Simulation summary

Sc3Pt3CuGe2 [P-62m], (10-10) surface, 17.0 Å film | hybrid DFT (HSE06) | computed band gap 0.00 eV
C$_2$NTa$_4$(11$\bar{2}$0) surface [#166], 6.2 Å thick film | DFT (PBEsol) | computed band gap 0.00 eV
NaBeP [P-6m2], (11-20) surface, 14.6 Å film | HSE12s | computed band gap 1.07 eV
Pb3SnSe4 [P4/mmm], (110) surface, 15.1 Å film | SCAN+rVV10 | computed band gap 0.54 eV
TaPt3Ni [C2/c], (001) surface, 6.7 Å film | HSE12s | computed band gap 0.00 eV
GeK$_2$MgSe$_4$(001) surface [#121], 10.0 Å thick film | hybrid DFT (HSE06) | computed band gap 1.16 eV
AgCu$_3$Pt$_6$Ti$_2$ [#8] | PBEsol+DMFT | computed band gap 0.00 eV
Co$_2$Sc$_3$Si$_4$ [#12] | hybrid DFT (HSE06) | computed band gap 0.00 eV
Au5Ag4Ge [P4/mmm] | r²SCAN+SOC | computed band gap 0.00 eV
Ge$_2$PtTi$_6$(10$\bar{1}$0) surface [#189], 18.6 Å thick film | r²SCAN+SOC | computed band gap 0.00 eV
MnP-type IrSi(010) surface [#62], 9.7 Å thick film | vdW-DF3-opt1 | computed band gap 0.00 eV
NiSe$_4$Y$_5$(110) surface [#87], 12.6 Å thick film | DFT (PBEsol) | computed band gap 0.00 eV
AlN(110) surface [#136], 16.8 Å thick film | DFT (r2SCAN) | computed band gap 2.83 eV; vs experiment: bulk AlN (phase not stated): band gap 6.2 eV (extrapolated to 0 K, Varshni fit)
Y3NiIn5 [P-62m] | vdW-DF-cx | computed band gap 0.00 eV
AlAuHfNi(10$\bar{1}$0) surface [#164], 11.0 Å thick film | HISS | computed band gap 0.00 eV
Ga$_4$InP$_4$Sb(100) surface [#44], 4.0 Å thick film | HISS | computed band gap 2.49 eV
AlCo$_2$NiPt$_2$ [#12] | r²SCAN+rVV10 | computed band gap 0.00 eV
AgBiCa [#62] | DFT (r2SCAN) | computed band gap 0.00 eV
MnV$_{10}$(100) surface [#12], 6.9 Å thick film | DFT (LDA) | computed band gap 0.00 eV
Cu$_2$PdY$_4$Zn, slab cut parallel to the (11$\bar{2}$0) plane, slab thickness ca. 7 Å, Miller indices {110} in the underlying cubic lattice, Au substitution at the outermost Cu positions | rev-vdW-DF2 | computed band gap 0.00 eV
S$_3$Sc$_4$SeTe$_2$ [#8] | hybrid DFT (HSE06) | computed band gap 0.89 eV
MnIr2Al4, (0001) film, about 13 Å thick (on the ordered crystal's own axes), with Ga for the outermost Al | r²SCAN+SOC | computed band gap 0.00 eV
Sc2TiO5 [Cmcm], (001) surface, 5.0 Å film | vdW-DF3-opt1 | computed band gap 3.04 eV
Co$_2$FeNi$_4$Pd [#47] | DFT (PBEsol) | computed band gap 0.00 eV
BaIn$_2$IrPd(100) surface [#129], 7.0 Å thick film | HSEsol+SOC | computed band gap 0.00 eV
AuMoZr$_2$(110) surface [#123], 4.8 Å thick film | r²SCAN+SOC | computed band gap 0.00 eV
AcNaTe$_2$(11$\bar{2}$0) surface [#166], 9.4 Å thick film | DFT (PBEsol) | computed band gap 1.62 eV
B$_4$BaPt$_4$(001) surface [#87], 7.0 Å thick film | hybrid DFT (HSE06) | computed band gap 0.00 eV
C$_2$Y$_3$(11$\bar{2}$0) surface [#166], 5.4 Å thick film | hybrid DFT (HSE06) | computed band gap 0.00 eV
MgZr4Cu [P4/mmm], (110) surface, 8.8 Å film | HISS | computed band gap 0.00 eV
Ag$_2$K$_2$S$_4$Zr [#21] | hybrid DFT (HSE06) | computed band gap 2.94 eV
Re$_2$S$_3$Se [#2], isolated sheet, 2-layer slab | rev-vdW-DF2 | computed band gap 1.17 eV